{"compound": "oxygen interstitial close to the amorphous Al2O3/amorphous In3GaZn2O8 interface", "system": "7.3 Å deep in amorphous In3GaZn2O8 measured from interface 2, +2 state with 1 In, 1 O and 1 Zn neighbours, -2 state with 2 In and 2 Zn neighbours", "method": "HSE06", "remark": "one site in one model; not converged with the cell's size; this method missed its lab check", "effective correlation energy U_eff at charge state +1 [eV]": -0.04}
{"compound": "ordered Hf0.5Zr0.5O2", "space_group": "No. 7", "system": "complex formed by a scandium dopant on a hafnium site and an yttrium dopant on a hafnium site, chemically ordered alloy, most stable configuration at every charge state", "method": "DD-r²SCAN", "remark": "not checked against measurements", "minimum principal component of the elastic dipole tensor for q = 0 (positive = expansive) [eV]": 9.8, "P2 (q = 0), elastic dipole tensor eigenvalue with P1 ≤ P2 ≤ P3 (positive for expansion) [eV]": 18.0, "largest principal value of the elastic dipole tensor in charge state 0 (positive for lattice expansion) [eV]": 24.8}
{"compound": "hexagonal lanthanum oxide", "system": "carbon dopant on a lanthanum site, μ_tot(q = +4) = 3 μB, μ_tot(q = +3) = 2 μB, q = +3 in a metastable atomic configuration", "method": "r²SCAN + one-dimensional multiphonon theory with HSE06 coupling", "remark": "it has rearranged away from the named sites; the same atoms are lower as another defect; the spin is unsure; one charge would lose its carrier to a band; the host also self-traps holes; from an extrapolated curve; the repulsion is overstated; such values missed their lab check badly, and real capture can be far faster", "direct non-radiative multiphonon capture cross-section for holes at 300 K, defect initially in charge state +3 [cm²]": 1.4e-24}
{"compound": "the gas-phase ligand exchange SiCl2(CH3)2 + Al(CH3)3 → SiCl(CH3)3 + Al(CH3)2Cl", "method": "ωB97X-D3(BJ)", "ΔSr(T = 298 K, P = 1 bar) [J/(mol K)]": -0.9, "ZPE contribution to the enthalpy of reaction [kJ mol⁻¹]": 4.2}
{"compound": "hexagonal titanium", "space_group": "No. 194", "system": "chlorine hopping between interstitial positions, along the fastest diffusion direction, in the (001) plane", "method": "r²SCAN+rVV10 + harmonic transition-state theory on rescaled r²SCAN geometries and vibrations", "remark": "not checked against measurements", "common logarithm of the diffusion constant in m² s⁻¹ at 100 °C": -23.3, "common logarithm of the diffusion constant in m² s⁻¹ at 400 °C": -15.8, "common logarithm of the diffusion constant in m² s⁻¹ at 800 °C": -12.3, "effective activation energy of diffusivity, −kB d(ln D)/d(1/T), at 400 °C [eV]": 1.25, "base-10 logarithm of the Arrhenius prefactor for diffusion in m²/s at 400 °C": -6.4}
{"compound": "dissociation of adsorbed HCOOH into adsorbed COOH and H on Rh(211) with 1.7 preadsorbed Cp ligands per nm²", "system": "in-plane cell area 1.78 nm²", "method": "harmonic transition-state theory on RPBE//rev-vdW-DF2", "remark": "the barrier may be too high, as the path starts above the reactants' lowest state; the layer rearranges into a higher form than its reference, and a lower one may exist; the search may have missed a lower arrangement of the layer; any barrier to entering the layer is left out; the saddle is mainly another motion than the bond's breaking", "log10 of the reactive sticking probability at 300 °C, assuming no blocking by the layer": -9.2}
{"compound": "baddeleyite (zirconia)", "system": "complex formed by a chlorine dopant on an oxygen site and a lanthanum dopant on a zirconium site, charge +1, spin 1/2, on the O site with 3 Zr at a mean 2.09 Å, about C1 symmetry, nucleus: Zr with 7 O at 2.06 to 2.26 Å, 2.26 Å from the atom with the most spin", "method": "PBEsol on HSE06 geometries", "remark": "this charge is never the stable one; the isotropic part is numerically unsure by about 3 MHz; the isotropic part lacks core polarization", "isotropic ⁹¹Zr HFCC [MHz]": 5.36}
{"compound": "amorphous In-Ga-Zn oxide (In:Ga:Zn = 2:3:1)", "system": "In atom (neighbours O at 2.13, 2.14, 2.15, 2.19, 2.25 and 2.41 Å; nearest metal Ga at 3.15 Å; 2.79 Å from the defect) at interstitial H (charge +1; as a hydroxyl; nearest metals Ga at 2.5 Å, In at 2.6 Å, Zn at 2.7 Å, In at 2.8 Å and Ga at 2.8 Å)", "method": "LAK ΔSCF on r²SCAN geometries", "remark": "not checked against measurements; a learned potential made the glass; without the cell's charged background, about 0.2 eV higher per unit of positive charge", "In 3d chemical shift in binding energy, referenced to the average of all In sites in the defect-free film [eV]": 0.16}